{"formula": "Co1 Ge1 Mn1 Zr1", "sg": "F-43m", "case": "under biaxial strain of +1.5% in the (001) plane", "xc": "HSE06 hybrid DFT", "atomic volume [Å^3/atom]": 13.7}
{"formula": "Hf5 Pd3", "sg": "P4/mmm", "case": "same cell size and shape as Hf5Ni3", "xc": "r2SCAN-L", "density of states within about 0.2 eV of the Fermi energy [states/eV per atom]": 0.733}
{"formula": "AuNO2F6", "sg": "P2/m", "case": "at 0.5 GPa", "xc": "HSE06+D3(BJ)", "lowest optical phonon frequency at Γ (imaginary shown as negative) [cm⁻¹]": 34.99}
{"formula": "Ag2 S2 Si1 Te1", "sg": "Imm2", "xc": "DFT (PBEsol)", "bulk modulus B0 [GPa]": 61}
{"formula": "C2 Ga1 O6 Rb1", "sg": "R-3", "xc": "SevenNet-0 (machine-learned potential)", "enthalpy of formation [eV atom⁻¹]": -1.66}
{"formula": "Co2AlSi2", "sg": "P-3m1", "case": "+1.5% biaxial strain in the (10-10) plane", "xc": "HSE12s", "atomic volume [Å^3/atom]": 11.9}
{"formula": "O1 Zn1", "case": "shear strain of +3% between the [0001] and [11-20] directions", "xc": "DD-PBE0", "computed minimum direct band gap [eV]": 2.398, "expt.": "unstrained O1 Zn1 (wurtzite, P63mc): band gap 3.2 eV"}
{"formula": "Mo1 Se3", "sg": "Pnma", "xc": "r2SCAN+rVV10", "remark": "without LO-TO splitting", "highest Γ-point phonon frequency [cm⁻¹]": 373}
{"formula": "K1 Li1 S1", "sg": "P4/nmm", "xc": "DFT (PBEsol)", "atomic volume [Å^3/atom]": 21.0}
{"formula": "Ge3C", "sg": "R3m", "xc": "PET-OMAD-S (machine-learned potential)", "remark": "without LO-TO splitting", "highest Γ-point phonon frequency [cm⁻¹]": 612}
{"formula": "Cd2 Ti1", "sg": "P6/mmm", "xc": "DFT (PBEsol)", "bulk modulus B0 [GPa]": 96}
{"formula": "Ir1 Rb1 Se2", "sg": "R-3m", "xc": "DFT (PBEsol)", "me* [m₀]": 0.28}